| crystal | space group | method | result |
|---|---|---|---|
| rhombohedral Ag₂Mn(BO₃)₂ | R-3, rhombohedral | r2SCAN+U | spacing between the uppermost valence band and the next one of like spin 0.00 eV |
| Na5EuNbP4 | Cc | r²SCAN | electron effective mass at 12° from [101] 0.47 m_e; electron effective mass along the b axis 1.4 m_e; electron effective mass at 2° from [10−1] 1.6 m_e |
| Ba3Al3As5 | R-3c | r2SCAN+rVV10 | shortest Al–As bond length 2.41 Å; shortest Ba–As bond length 3.21 Å |
| tetragonal RhIrGa₂ | P4/mmm, tetragonal | r²SCAN | ε′(633 nm) 4.6; imaginary permittivity ε″ at 633 nm 16 |
| orthorhombic Ba₂Sb₂S₅ | Ima2, orthorhombic | r2SCAN+rVV10 | barium electric field gradient (V_zz) -8.03 ×10²¹ V/m²; (V_xx − V_yy)/V_zz at the Ba site 0.55; magnitude of the Ba quadrupole coupling constant 45.8 MHz; highest NQR transition frequency for Ba 24.0 MHz |
| tetragonal TiNiPdZn | I-4m2, tetragonal | r²SCAN | ε′(633 nm) 8.2; imaginary permittivity ε″ at 633 nm 25 |
| monoclinic Y₄SnPS₂ | P2/m, monoclinic | r²SCAN | G 49.6 GPa; tensile modulus 123 GPa; Poisson's ratio (μ) 0.24; density 4.93 g/cm³; bulk modulus −V(∂P/∂V) 77.5 GPa; universal elastic anisotropy index 0.63 |
| AcGeBO5 | P3121 | r²SCAN | boron electric field gradient (V_zz) 0.39 ×10²¹ V/m²; (V_xx − V_yy)/V_zz at the B site 0.78; magnitude of the B quadrupole coupling constant 0.385 MHz; highest NQR transition frequency for B 0.211 MHz |
| triclinic C₄H₁₆N₁₀O₆S | P-1, triclinic | r2SCAN+rVV10 shifted to the HSE06 gap | absorption threshold for vertical transitions at α = 1 μm⁻¹ 5.60 eV; theoretical energy difference ΔE (absorption onset minus band gap) 0.41 eV; absorption threshold for vertical transitions at α = 10 μm⁻¹ 5.73 eV; α at 589 nm (direct transitions only) 0.00 per μm; ideal solar conversion efficiency of a 0.5 micron thick PV cell without phonon-assisted absorption 0.0 % |
| FrCuH4 | C2/m | r²SCAN | formation energy -0.06 eV per atom |
| Ti4TaAl3 | P4/mmm | r²SCAN | magnitude of the Ta quadrupole coupling constant 742 MHz; highest NQR transition frequency for Ta 159 MHz |
| tetragonal ZrNb₂Ru₃ | P4/mmm, tetragonal | r²SCAN | absorption cross section per unit volume of a small sphere in water from 400 to 700 nm 7.4 μm²/μm³; absorption cross section per unit volume of a small sphere in water from 700 to 1350 nm 5.5 μm²/μm³ |
| trigonal Sb₄AsTe₇ | P-3m1, trigonal | r2SCAN+rVV10 | L* value 90; a* (CIELAB colour) -1; color parameter b* -3; CIELAB chroma 3 |
| monoclinic LiCuSnO₄ | C2/m, monoclinic | r2SCAN shifted to the HSE06 gap | theoretical energy difference ΔE (absorption onset minus band gap) 0.19 eV; absorption threshold for vertical transitions at α = 10 μm⁻¹ 2.76 eV; α at 589 nm (direct transitions only) 0.00 per μm; ideal solar conversion efficiency of a 0.5 micron thick PV cell without phonon-assisted absorption 10.5 % |
| orthorhombic SrCaB₂O₅ | Pbca, orthorhombic | r²SCAN | elastic stiffness C44 31.1 GPa; elastic stiffness C55 25.6 GPa; elastic stiffness C66 46.1 GPa |
| YIr4Sn6 | I-42m | r²SCAN | yttrium electric field gradient (V_zz) 10.8 ×10²¹ V/m²; (V_xx − V_yy)/V_zz at the Y site 0.00 |
| trigonal SrMgPt₂Ga₂ | P-3m1, trigonal | r²SCAN | Pt 5d PDOS per atom integrated over occupied states 9.2; E_F-referenced center of mass of the occupied Pt 5d partial DOS -3.41 eV; Ga 4s PDOS per atom integrated over occupied states 1.4; E_F-referenced center of mass of the occupied Ga 4s partial DOS -6.62 eV; Ga 4p PDOS per atom integrated over occupied states 2.6; E_F-referenced center of mass of the occupied Ga 4p partial DOS -3.12 eV |
| syngenite (K₂Ca(SO₄)₂·H₂O) | - | r²SCAN | incompressibility 39 GPa |
| monoclinic AsPO₄ | P2₁/m, monoclinic | r2SCAN+rVV10 | electron effective mass parallel to the layers 2.4 m_e; density of states effective mass for electrons 2.2 m_e; conduction band effective density of states N_c at 300 K 8.1e+19 per cm³; energy separation to the next conduction band 0.29 eV; effective mass of holes 1.1 m_e; effective hole mass in the layer plane 0.92 m_e |
| triclinic MnCl₃F₄ | P-1, triclinic | r2SCAN+rVV10 | Mn 3d contribution to N(E_F) in states per eV per Mn atom 0.25; Cl 3p contribution to N(E_F) in states per eV per Cl atom 0.68; F 2p contribution to N(E_F) in states per eV per F atom 0.027 |
| cubic La₄Rh₇Bi₆ | Im-3m, cubic | r²SCAN | D(E_F) with spin-orbit interaction 0.63 per eV per atom |
| cubic CeAc₂CrO₆ | Fm-3m, cubic | r2SCAN+U | reflectivity at 450 nm 16 %; reflectivity at 550 nm 16 %; reflectivity at 633 nm 16 %; reflectivity at 650 nm 17 % |
| rhombohedral Y₃NpS₄ | R-3m, rhombohedral | r²SCAN | Np-projected spin moment magnitude from a calculation with spin-orbit coupling 3.52 μB; total spin magnetic moment with spin-orbit coupling 3.99 μB per formula unit |
| triclinic C₁₆H₁₂N₂O | P1, triclinic | r2SCAN+rVV10 | electron effective mass 21.00 m_e |
| BaVAsO6 | P312 | r²SCAN | E above hull 83 meV atom⁻¹; cohesive energy per atom 5.27 eV per atom; density 4.82 g/cm³ |
| monoclinic BaRh₂(SeO₃)₄ | P2/c, monoclinic | r²SCAN | elastic stiffness C46 6.2 GPa |
| monoclinic lanthanum indate (LaInO₃) | P2₁/m, monoclinic | r²SCAN | elastic stiffness C46 9.0 GPa |
| orthorhombic AgZnAl | Imm2, orthorhombic | r²SCAN | interband part of Im ε(ω) at a photon energy of 3 eV 14; interband part of Im ε(ω) at a photon energy of 5 eV 2.9 |
| V4AgGaC2 | P-6m2 | r²SCAN | elastic stiffness C11 345 GPa; elastic stiffness C12 87.9 GPa; elastic stiffness C13 104 GPa; elastic stiffness C33 301 GPa; elastic stiffness C44 71.5 GPa |
| tetragonal Zr₂TiPt | P4/mmm, tetragonal | r²SCAN | interband part of Im ε(ω) at a photon energy of 3 eV 11; interband part of Im ε(ω) at a photon energy of 5 eV 11 |
| tetragonal Zr₂CrNiIr₂Al₂ | P-4m2, tetragonal | r²SCAN | reflectivity at 450 nm 46 %; reflectivity at 550 nm 47 %; reflectivity at 633 nm 50 %; reflectivity at 650 nm 50 % |
| Tl3AgF6 | C2/m | HSE | theoretical direct gap E_g^dir 3.51 eV; theoretical E_g (with SOC) 3.47 eV; theoretical SOC-corrected minimum direct gap 3.47 eV |